Formula, Space group, Theory, Result, measured
Al2BP2O8(PO4), "I-4, tetragonal", "r2SCAN, of the electrons alone, at long wavelengths", refractive index 1.508; birefringence 0.008, -
Sc2WO6, P21212, "r2SCAN, of the electrons alone, at long wavelengths", refractive index 2.202; birefringence 0.087, -
Tl2SrO2, R-3m, "r2SCAN, of the electrons alone, at long wavelengths", refractive index 2.470; birefringence 0.163, -
Na2CdSiS4, I-4, "r2SCAN, of the electrons alone, at long wavelengths", refractive index 1.995; birefringence 0.017, -
Cs2PoSeS, C2/m, "r2SCAN, of the electrons alone, at long wavelengths", refractive index 2.447; birefringence 1.048, -
alpha-cristobalite germanium(IV) oxide, -, "r2SCAN, of the electrons alone, at long wavelengths", refractive index 1.667; birefringence 0.005, "GeO2 (hexagonal, P3121): size of the birefringence = 0.04; GeO2 (quartz, P3121): refractive index = 1.735"
V2O5 (divanadium pentoxide), "P2_12_12_1, orthorhombic", "r2SCAN, of the electrons alone, at long wavelengths", refractive index 2.258; birefringence 0.029, V2O5 (Pmmn): refractive index = 2.42
TiSnO4, "I-4m2, tetragonal", "r2SCAN, of the electrons alone, at long wavelengths", refractive index 2.199; birefringence 0.061, -
Ba3(AsO4)2 (tribarium diarsenate), "R-3m, rhombohedral", "r2SCAN, of the electrons alone, at long wavelengths", refractive index 1.813; birefringence 0.018, -
LiBF4 (lithium borofluoride), "Cmcm, orthorhombic", "r2SCAN, of the electrons alone, at long wavelengths", refractive index 1.348; birefringence 0.005, -
RbNaSiO3, P21, "r2SCAN, of the electrons alone, at long wavelengths", refractive index 1.575; birefringence 0.026, -
cubic scandium sesquioxide, -, "r2SCAN, of the electrons alone, at long wavelengths", refractive index 2.064; birefringence 0.000, refractive index = 1.91
BiPaO4, "P4/mmm, tetragonal", "r2SCAN, of the electrons alone, at long wavelengths", refractive index 2.530; birefringence 0.088, -
Cs3Nb(O2)4, "I-42m, tetragonal", "r2SCAN, of the electrons alone, at long wavelengths", refractive index 1.677; birefringence 0.002, -
KCuSe, "P6_3/mmc, hexagonal", "r2SCAN, of the electrons alone", refractive index 2.562, -
Li3NbS4, "P-43m, cubic", "r2SCAN, of the electrons alone, at long wavelengths", refractive index 1.720; birefringence 0.000, -